Task: estimate the HSE result for interstitial selenium within the layer of free-standing single-layer 2H-MoSe$_{2}$ (remark: the same atoms are lower as another defect; such values missed their lab check).
Answer: acceptor ionization energy (0/-) 1.72 eV, (0/-) thermodynamic transition level below the conduction band edge 0.25 eV and ε(0/-1) − E$_{vac}$ -4.00 eV

Task: estimate the r²SCAN with HSE06 band edges result for interstitial hydrogen (H$_{i}$) in ferroelectric LiTaO$_{3}$ (space group R3c) (remark: a lower state may be missing; the host's gap is unsure).
Answer: (+/-) thermodynamic transition level above the valence band edge 4.57 eV and (+/-) thermodynamic transition level below the conduction band edge 0.86 eV

Task: estimate the DD-r²SCAN result for a zinc antisite on the gallium site (Zn$_{Ga}$) in InGaZnO$_{4}$ (space group P2/m) (ordered cations, spin moment of 2 μB in the +1 charge state and 1 μB in the 0 charge state, with the +1 state in a metastable geometry).
Answer: (+/0) thermodynamic transition level above the valence band edge 0.61 eV and donor ionization energy (+/0) 3.47 eV

Task: estimate the DD-r²SCAN result for B on Si's site next to B on Si's site in 4H-SiC (space group P63mc) (in its lowest form at each charge) (remark: the pair may not be bound; not checked against measurements).
Answer: (-/2-) thermodynamic transition level above the valence band edge 1.35 eV, dε(-1/-2)/dP, referenced to the VBM -11 meV/GPa and pressure dependence of the (-1/-2) level depth below E$_{C}$, d(E$_{C}$ − E$_{T}$)/dP 14 meV/GPa

Q: What does DD-r²SCAN give for a nitrogen-for-oxygen substitution (N$_{O}$) in monoclinic HfO$_{2}$ (space group P2$_{1}$/c) (3-fold Hf-coordinated O site, mean distance 2.08 Å, total magnetic moment 0 μB for q = +3 and 1 μB for q = +2, metastable configuration for q = +3) (remark: one charge is never the lowest (negative U); a lower electronic state was found; the host itself traps this carrier about as well)?
A: The (3+/2+) thermodynamic transition level above the valence band edge is 0.68 eV and the (3+/2+) thermodynamic transition level below the conduction band edge is 5.90 eV.

Q: What does DD-RSH-CAM give for a tin-for-sulfur substitution (Sn$_{S}$) in 3R-MoS$_{2}$ (space group R3m) (at the 3a Wyckoff position with 3 Mo nearest neighbours, average distance 2.40 Å)?
A: The acceptor ionization energy (0/-) is 0.55 eV, the (0/-) thermodynamic transition level below the conduction band edge is 0.83 eV, the (-/2-) thermodynamic transition level above the valence band edge is 0.84 eV and the (-/2-) thermodynamic transition level below the conduction band edge is 0.54 eV.

Task: estimate the r²SCAN result for interstitial H next to interstitial O in diamond cubic Si (space group Fd-3m) (net spin 0 μB at charge +1 and 1 μB at charge 0) (remark: one charge is never the lowest (negative U); this method missed its lab check).
Answer: (+/0) thermodynamic transition level above the valence band edge 0.64 eV and donor ionization energy (+/0) 0.14 eV

Q: What does G0W0 from r²SCAN + r²SCAN relaxation energies give for interstitial boron (B$_{i}$) in cubic Dy$_{2}$O$_{3}$ (remark: a lower state may be missing; the host's gap may be too narrow; not converged with the cell's size; not checked against measurements; 4f levels left out)?
A: The (+/0) thermodynamic transition level above the valence band edge is 4.82 eV and the acceptor ionization energy (0/-) is 5.09 eV.